Calculated properties

## ScNbGe (scandium niobium germanide) [#129]
r²SCAN results
volume: 19.0 Å3/atom